Computed values

Calculations on Mn-doped 4H-SiC (P6₃mc, 3.0×10²¹ cm⁻³, 6.25% of Si sites substituted) (charge-neutral periodic doping, quasicubic site bonded to 4 carbon atoms, cell fixed to the undoped r2SCAN lattice, dopant site symmetry 3m, no spin-orbit interaction) with r²SCAN (remark: not checked against measurements; another form is close in energy, and other methods may prefer it; the conduction band edge is ill-defined) yield a minority-spin energy shift of the lowest split CBM component (doped minus undoped) of -0.231 eV, a spectral weight w of the lowest-lying sublevel of the minority-spin conduction-band edge of 18 %, a shift of the second-lowest minority-spin CBM-derived level upon doping of -0.175 eV, a share of the conduction-band-edge spectral weight in its second-lowest split component (minority spin) of 12 %, a shift on doping of the third-lowest level of the split conduction band edge (minority spin) of -0.127 eV and a minority-spin spectral weight of the third-lowest split conduction-band-edge level of 31 %.
Calculations on Nb on Si's site in beta-Si3N4 in P63/m (charge -1, spin 1, about Cs symmetry) with DD-PBE0 on HSE06 geometries yield a total spin-up minus spin-down population of the N atoms of 0.43 electrons, a total spin-up minus spin-down population of the Nb atoms of 1.38 electrons and a total spin-up minus spin-down population of the Si atoms of 0.19 electrons.
Calculations on Ar bound to a monovacancy in hexagonal Ru (elemental ruthenium) in P6_3/mmc (Ar adjacent to 12 Ru) with RPBE on rescaled r²SCAN geometries (remark: not checked against measurements; the small cell strains the interstitial, raising its energy) yield a ZPE-uncorrected E_bind(Ar_i–vacancy) with attraction taken as positive of 7.76 eV and a trapping energy of interstitial argon at the vacancy (positive if trapping is favourable, including r2SCAN zero-point energy) of 7.81 eV.
With optB88-vdW on rev-vdW-DF2 geometries, we obtain for an ordered monolayer of the aminosilane C10H17NSi (O-H* + R-SiMe2(NMe2) → O-SiMe2R* + HNMe2, R = phenyl) on Si(111), with one OH on each top Si atom (Γ = 3.13 molecules nm⁻², 2/cell) (remark: this kind of calculation missed its lab check; such changes were mostly too negative; includes a rearrangement of the surface) a WF shift vs. uncoated substrate (flat-band vacuum-level step) of -0.30 eV.
Calculations on an H interstitial near where Al2O3 meets the (0001) face of Al0.25Ga0.75N (z = 4.6 Å into the a-Al2O3 from interface 2, Al0.25Ga0.75N N face (000-1) against amorphous Al2O3, coordination 1 O (q = +1) and 2 Al (q = -1)) with HISS (remark: one site in one model; a metastable level in HSE06; the same calculation in HSE06 missed its lab check) yield an ε(0/-1) − E_VBM, Al0.25Ga0.75N of 1.86 eV.
Calculations on the reaction C-C + HBr → C-Br + H-C of one molecule with one C-C bond in amorphous hydrogenated carbon (a-C:H) containing 36 at.% hydrogen (C96H54 model) (saddle point, typical C–C bond of 1.58 Å (attacked C: 2 H, 2 C, leaving C: 1 H, 3 C at 101°, 106°, 113° to the bond)) with r²SCAN+rVV10 (remark: the glass is a bond-switching model; the highest of 2 saddles) yield an imaginary-mode wavenumber with the rest of the host held rigid of 168 cm-1, a separation between the attacked C and the departing C of 2.33 Å, a C···Br separation of the attacked centre and the guest molecule's Br of 3.10 Å, a distance between the attacking molecule's bromine and the transferring hydrogen of 1.57 Å and a C(leaving)–H(transferred) distance of 2.51 Å.
Calculations on Σ3 (111)[1-10] symmetric tilt grain boundary of CsCl-structured NiAl with substitutional Mg on Ni sites (with 1.76 solute atoms per square nanometre) with PBEsol (remark: not checked against measurements) yield an E_seg (best site, relative to the matching site in bulk NiAl, negative if bound) of -0.33 eV.
Calculations on a supported Al_4 cluster on 1L SnS2 (1T polytype) (lowest-energy geometry found, no chemical reaction with the support) with PBEsol (remark: the same calculation in r2SCAN+rVV10 missed its lab check; the intact adatom is only metastable; rests on an intact structure that is metastable against reacting with the surface; the flat form isn't level) yield an Eb/n relative to isolated adatoms (positive = attractive) of 0.38 eV and a detachment energy of one atom to an isolated adatom of 1.12 eV.